Computed values

SiO2 on Si(001) (model 2), O atom (bonded to 2 Si at 1.62 Å with an angle of 132°; 3.2 Å from the defect's centre; 4.8 Å into the amorphous SiO2 from the other interface) at interstitial H (charge -1; 3.8 Å into the amorphous SiO2 from the interface) in a stack by HSE06 ΔSCF (remark: atoms' shifts narrowly missed their lab check; one small model of the interface) -> ΔEB(O 1s) referenced to the average line position inside the a-SiO2 layer without the defect -0.55 eV
gold dialuminide (Fm-3m, #225), substrate-free layer, 3.12 nm thick, parallel to the (111) plane, 27-atomic-layer slab, both surfaces Al-terminated, unrelaxed spacing of 0.87 Å to the subsurface Au layer, T = 300 K, transport along [1-21] by r²SCAN (remark: not checked against measurements) -> width-normalized ballistic conductance at ΔEF = -0.2 eV 24.2 G₀/nm, width-normalized ballistic conductance at ΔEF = -0.1 eV 22.7 G₀/nm, width-normalized ballistic conductance at ΔEF = +0.1 eV 23.7 G₀/nm, width-normalized ballistic conductance at ΔEF = +0.2 eV 22.1 G₀/nm
a-HfO2 on a-InGaZn4O7, Hf atom (bonded to 5 O at 1.98 to 2.05 Å; 2.9 Å from the defect's centre; 1.2 Å into the amorphous HfO2 from the interface) at an O vacancy with added 2 H (charge +4; 1.0 Å into the amorphous InGaZn4O7 from the interface) in a stack by HSE06 ΔSCF (remark: atoms' shifts narrowly missed their lab check; one small model of the interface; includes a wider rearrangement of the stack; the passivant doesn't stay bonded at the defect; the frozen core made Hf's shifts 21% too large in test molecules) -> Hf 4f chemical shift relative to the same atom in the absence of the defect 0.19 eV
amorphous In-Ga oxide (In:Ga = 1:2), Ga atom (bonded to 5 O at 1.87 to 2.03 Å), defect-free, quenched sample 7 by r2SCAN with semicore states (remark: such values missed their lab check; a learned potential made the glass) -> ⁷¹Ga quadrupolar coupling constant C_Q 12.4 MHz
Ir in place of one Ti atom in the top plane of the Ti(0001) surface by rev-vdW-DF2 (remark: this method missed its lab check on pure metals; magnetic, but relaxed without spin) -> Ir-for-Ti substitution energy vs. solid iridium and titanium -1.65 eV, E_seg (vs. equivalent site 4.5 Å deep, negative when this site is preferred) -0.16 eV
a free-standing (010) film of 6 cation layers cut from polar orthorhombic (Pca21) Hf0.5Zr0.5O2, polar axis c, Hf and Zr in alternate planes, 2×1 cell, bare, doped with 1 Sr for Hf and 1 O vacancy per 53 Å² cell, dopants in the outermost cation layer by r2SCAN+rVV10 (remark: not checked against measurements; the k-mesh can miss a band edge) -> ionisation potential of the dopant-side surface 6.57 eV, ionisation potential of the surface furthest from the dopants 8.08 eV, electron affinity Eea of the film face nearer the dopant atoms 2.55 eV, electron affinity of the far surface 4.06 eV, calculated VBM–CBM gap (counting any surface states) 4.02 eV
gaseous TeCl(OMe), name: chloro(methoxo)tellurium by binary-encounter-Bethe (BEB) theory on G0W0 levels//ωB97X-D3(BJ) (remark: not checked against measurements) -> k_ion (Maxwellian electrons, kBT = 2 eV) 6e-16 m³/s, k_ion (Maxwellian electrons, kBT = 3 eV) 3.9e-15 m³/s, k_ion (Maxwellian electrons, kBT = 5 eV) 2.2e-14 m³/s, k_ion (Maxwellian electrons, kBT = 10 eV) 1e-13 m³/s
Al2O3-on-GaN heterostructure with (0001) substrate orientation, Ga atom (bonded to 1 H at 1.66 Å and 3 N at 1.92 to 1.94 Å; bonded to the added H; 0.9 Å into the GaN from the interface at the Ga face (0001) of GaN) at an O vacancy with added 2 H (charge +2; 0.9 Å into the amorphous Al2O3 from the interface at the Ga face (0001) of GaN) in a stack by r2SCAN ΔSCF on HSE06 geometries (remark: atoms' shifts narrowly missed their lab check; one small model of the interface; the glass has partly ordered) -> ΔBE(Ga 2p) vs. the interior average of defect-free GaN 0.82 eV
BaZrO3 perovskite with 2 Al on Zr sites and 1 oxygen vacancy per 8 f.u., lowest-energy supercell configuration found, free of stress, orthorhombic Amm2, pseudocubic cell edges a ≤ b ≤ c, single domain at 0 K, clamped cell by r2SCAN+rVV10 with PBEsol's Born charges and ε∞ (remark: not checked against measurements; its symmetry isn't settled) -> effective dielectric constant along the c axis over a ±1 MV/cm field range 43.5, polarization change ΔP along c under an applied field of 1 MV/cm 3.76 μC cm⁻², stored energy density ∫E dP from 0 to 1 MV/cm along c 1.88 J/cm³
inward hopping of F atoms at the NiSi(010) surface with Ni/Si termination, cell axes with b < a < c, 1.7 F/nm², from the most stable site within the top 2.15 Å to the most stable site 2.15–4.3 Å below the surface by r2SCAN+rVV10 on rescaled rev-vdW-DF2 geometries (remark: not checked against measurements; metastable, as a structure with a displaced host atom lies lower; a lower route may have been missed; the saddle leads to a state with a displaced host atom; not the effective barrier, as the route passes a lower minimum that would trap the atom) -> transition-state energy relative to the initial state, excluding zero-point energy 0.73 eV
zirconium trialuminide (I4/mmm, #139), C atoms randomly occupying interstitial sites, D023 phase, concentration of 5.8 per 100 lattice sites by LDA on PBEsol geometries -> density of states at the Fermi level 0.37 states/(eV atom)
(41-51) twin interface in WC-type TaN by LAK + Landauer transport (remark: the same calculation in r2SCAN missed its lab check on pure metals' clean boundaries; a lower structure may exist; sensitive to the cell, as the crystal has few channels) -> ASR (area-specific resistance) 175 fΩ m², mean electron reflection probability 83.3 %, Landauer conductance per unit area 0.004764 ×10¹⁵ S/m²
Mg3CdTe4 (P-43m, #215), lanthanum-for-cadmium substitution (La_Cd), chemically ordered alloy, elemental reservoirs (Δμi = 0 for all species) by rev-vdW-DF2 with HSE06 band edges (remark: not checked against measurements) -> E_form (EF at midgap) -1.33 eV, equilibrium charge state for a mid-gap Fermi level 1 e
excess Ir atom in non-crystalline Al2SiO5, charge state +1, EF at midgap, averaged over the lowest-energy site of each cell by HSE06 on r2SCAN geometries (remark: not checked against measurements; a learned potential made the glass) -> solution energy relative to a free iridium atom -2.79 eV
magnesium aluminium oxide spinel, nickel-for-aluminum substitution (Ni_Al) by DD-RSH-CAM -> distance between Ni and its nearest neighbor O in the +1 charge state 1.89 Å, Δr(Ni) from the lattice site, q = +1 0.00 Å, distance between Ni and its nearest neighbor O in the 0 charge state 1.96 Å, Δr(Ni) from the lattice site, q = 0 0.00 Å, distance between Ni and its nearest neighbor O in the -1 charge state 2.06 Å, Δr(Ni) from the lattice site, q = -1 0.00 Å
aqueous cleavage of the Si-H bond of Si(CH3)3-H (a cluster model of hydrogen-rich SiC or SiCO) by HF, 1 M etchant, +3 explicit H2O, direct reaction, no adduct formed by r2SCAN-D4/SMD//B3LYP-D4 (remark: this method missed its lab check) -> Δ‡G at 25 °C (greatest increase from the reactants or any preceding local minimum) 116.8 kJ/mol, decadic logarithm of the Eyring–Polanyi rate per bond in s⁻¹ at 25 °C with etchant at 1 mol dm⁻³ -7.7